At the GGA-PBE level, orthorhombic TiWO₄ (titanium tungsten oxide) (#65) (ε_biax = -2.4% in the (001) plane) shows a first-shell W bond distance (max.) of 2.025 Å and a strain perpendicular to the (001) plane of 2.329 %.
At the GGA-PBEsol level, tetragonal BaCaTi₂O₆ (barium calcium titanium oxide) (#123) ((001) plane strained biaxially by +1.5%, remaining dimensions unchanged) shows a CBM effective mass of 0.57 mₑ.
At the GGA-PBE level, rhombohedral Ga₃AlAs₂Sb₂ (#160) (ε_biax = +1.5% in the (0001) plane) shows a cell length a of 4.308 Å, a c lattice constant of 41.16 Å, a ρ_calc of 4.739 g cm⁻³, a ⟨dNN⟩ of 2.567 Å, a minimum first-shell distance around Sb of 2.659 Å and a first-shell Sb bond distance (max.) of 2.698 Å.
According to GGA-PBE, rhombohedral Li₂TaAsO₆ (#146) has a harmonic mean of the directional hole effective masses of 3.572 mₑ.